Simulation summary

HISS run on ZrPd₁₄Au in P4/mmm, neutral Au-on-Pd antisite (AuPd) (site 5 of 5), supercell of 32 atoms finished: D(E) averaged from about 0.4 eV below to about 0.4 eV above E_F = 0.661 states/eV per atom
DFT (LDA) run on Zr2Pd2Cu2GaAl in P-4m2 finished: D(E) averaged from about 0.4 eV below to about 0.4 eV above E_F = 0.442 states/eV per atom
DFT (r2SCAN) run on Ti₃Mo₂Al₂C₃ in R3m finished: D(E) averaged from about 0.4 eV below to about 0.4 eV above E_F = 0.434 states/eV per atom
SOGGA run on Ag₂CuAl₂ in R-3m, neutral Cu self-interstitial (Cuᵢ), supercell of 35 atoms (remark: doubtful: the cells may differ in a second way, such as a distortion that only some of them made, so their differences needn't come from the stated change) finished: D(E) averaged from about 0.4 eV below to about 0.4 eV above E_F = 0.275 states/eV per atom
DFT (PBEsol) run on MnGa in R-3m, vanadium atom occupying a Mn lattice site (site 1 of 3), sublattice concentration 1/13 (remark: doubtful) finished: D(E) averaged from about 0.4 eV below to about 0.4 eV above E_F = 0.826 states/eV per atom, spin polarization near the Fermi level = 13.36 %, net spin magnetic moment per cell = 20.24 μ_B, max. atomic spin moment m_s = 2.005 μ_B
HISS run on Ba₂CoNiGa₄ in P-1 finished: D(E) averaged from about 0.4 eV below to about 0.4 eV above E_F = 0.477 states/eV per atom
r2SCAN+SOC run on nickel monoboride in C2/c, Cl atom occupying a B lattice site (ClB), sublattice concentration 1/16 finished: D(E) averaged from about 0.4 eV below to about 0.4 eV above E_F = 0.391 states/eV per atom
DFT (PBEsol) run on ordered Zr₀.₇₅Ti₀.₂₅N in P-1 (remark: doubtful: it relaxed to a cell whose proportions differ from the given one's by over 8%) finished: D(E) averaged from about 0.4 eV below to about 0.4 eV above E_F = 0.373 states/eV per atom